DFT results

BiCuTe (space group C2/m)
functional: r2SCAN+rVV10
surface energy for the energetically favored orientation and termination: 0.19 J m⁻²
work function ϕ of the energetically favoured termination of the easiest-to-form crystal face: 3.87 eV

CdGa4Sb4Se (space group R3m), start: r²SCAN
functional: GW (G₀W₀@r2SCAN)
computed Eg: 0.6 eV